DFT results

When interstitial F next to interstitial F in InGaZnO4 (P2/m) (Ga and Zn ordered in rows, charge -1, spin 1/2, about Cs symmetry, nucleus: In with 6 O at 2.15 to 2.24 Å, 4.58 Å from the atom with the most spin, mean of 2 alike) is calculated with DD-PBE0 on HSE06 geometries (remark: this charge is never the stable one), the CQ(¹¹⁵In) is 167 MHz and the Voronoi spin population of the atom is 0.001 electrons.